Simulation summary

Sc2Co2MnFeGe4 (space group C222) was studied in PBEsol+SOC (remark: not the ground state), where its maximum on-site orbital magnetic moment (absolute value) equals 0.106 μB.